Calculated properties

According to r2SCAN+rVV10, the band of the torsion of OH bonded to Hf (one mode per cell) at the reacting site before the step Hf-O-H* + InMe3 → Hf-O-InMe2* + CH4 (earlier: HfCl4 binds at O-H and loses Cl as HCl, then H2O replaces the grafted group's Cl with OH, releasing HCl (three times)) on α-cristobalite SiO2(101) with 4.9 single silanols per nm² (1.6 nm² cell) (remark: such values missed their lab check in r2SCAN+rVV10; less sure, as it couples to atoms that were held) has a harmonic wavenumber of 429 cm-1 and a harmonic wavenumber with D in place of H of 328 cm-1.